{"compound": "Ni_Ru at the Σ5 (210)[001] STGB of CsCl-type RuAl", "system": "substituting for Ru 2.8 Å from the boundary plane, one solute atom per 1.19 nm²", "method": "DFT (r2SCAN)", "remark": "not checked against measurements", "impurity segregation energy with respect to a substitutional lattice site in bulk RuAl (negative if bound) [eV]": 0.13}